{"compound": "rock salt indium monophosphide", "system": "+2.4% axial strain along [110] at fixed cross-section", "method": "WC", "density of states within about 0.2 eV of the Fermi energy [states/eV per atom]": 0.565, "mean Fermi speed [10⁵ m/s]": 7.181}
{"compound": "Co3Ni3Pt2 intermetallic", "space_group": "R3m", "method": "r2SCAN meta-GGA", "density of states within about 0.2 eV of the Fermi energy [states/eV per atom]": 0.857, "spin polarization near EF [%]": -67.33, "largest atomic spin magnetic moment [μB]": 2.150}
{"compound": "Sc4PtAu2Ga", "space_group": "R-3m", "system": "on the lattice of Sc4PtCu2Ga", "method": "DFT (PBEsol)", "density of states within about 0.2 eV of the Fermi energy [states/eV per atom]": 0.667, "Hill-averaged shear modulus GH [GPa]": 47.16, "Hill Young's modulus EH [GPa]": 128.4, "elastic stiffness constant C11 [GPa]": 234.7, "elastic stiffness constant C12 [GPa]": 128.5, "elastic stiffness constant C13 [GPa]": 101.2}
{"compound": "Y2MnRu2", "space_group": "Immm", "method": "DFT-LDA", "density of states within about 0.2 eV of the Fermi energy [states/eV per atom]": 1.067, "spin polarization near EF [%]": 5.48, "largest atomic spin magnetic moment [μB]": 3.038}
{"compound": "NbW4Mo intermetallic", "space_group": "C2/m", "method": "DFT (PBEsol)", "density of states within about 0.2 eV of the Fermi energy [states/eV per atom]": 0.410, "Hill-averaged shear modulus GH [GPa]": 142.7, "Hill Young's modulus EH [GPa]": 368.4, "isotropic Poisson ratio (VRH)": 0.291, "polycrystalline longitudinal sound velocity [km s⁻¹]": 5.479, "isotropic aggregate VS [km s⁻¹]": 2.976}
{"compound": "L12 Fe3Pt", "space_group": "Pm-3m", "system": "+4.5% axial strain in the [110] direction", "method": "DFT-LDA", "remark": "doubtful: the cells may differ in a second way, such as a distortion that only some of them made, so their differences needn't come from the stated change", "density of states within about 0.2 eV of the Fermi energy [states/eV per atom]": 1.121}
{"compound": "Ga3AlBSb5", "space_group": "R3m", "system": "+3% biaxial (0001) strain at constant perpendicular cell length", "method": "r2SCAN meta-GGA", "density of states within about 0.2 eV of the Fermi energy [states/eV per atom]": 0.046, "E(ε) − E(0) [meV per atom]": 19.98, "avg. in-plane stress (+ = tension) [GPa]": 3.699}
{"compound": "Ta5Al", "space_group": "C2/m", "system": "at 9 GPa", "method": "DFT-LDA", "density of states within about 0.2 eV of the Fermi energy [states/eV per atom]": 0.808}
{"compound": "Ta5Nb3 intermetallic", "space_group": "P4/mmm", "method": "LAK", "density of states within about 0.2 eV of the Fermi energy [states/eV per atom]": 1.357}
{"compound": "Cu3AgIn5 intermetallic", "space_group": "I-4m2", "system": "applied [001]–[100] shear of +4.5%", "method": "DFT (PBEsol)", "density of states within about 0.2 eV of the Fermi energy [states/eV per atom]": 0.318, "E(ε) − E(0) [meV per atom]": 3.301, "tangential stress [GPa]": 1.143}
{"compound": "Nb2TaSiGe5", "space_group": "C2", "system": "+2.4% biaxial (001) strain at constant perpendicular cell length", "method": "DFT (PBEsol)", "density of states within about 0.2 eV of the Fermi energy [states/eV per atom]": 0.389, "E(ε) − E(0) [meV per atom]": 20.28, "avg. in-plane stress (+ = tension) [GPa]": 8.181}
{"compound": "tungsten monophosphide (WP)", "space_group": "P6_3/mmc", "method": "AM05", "density of states within about 0.2 eV of the Fermi energy [states/eV per atom]": 0.737}